Computed values

## (V_O + 2H) defect near the interface of orthorhombic HfO2(100) on an amorphous SiO2 layer, 0.3 Å into the orthorhombic HfO2 from interface 1
r2SCAN meta-GGA results
remark: one site in one model; the passivant doesn't stay bonded at the defect; includes a wider rearrangement of the stack; its depth differs with its charge; the same calculation in HSE06 missed its lab check
transition level above valence band of orthorhombic HfO2 (+4/+2): 2.16 eV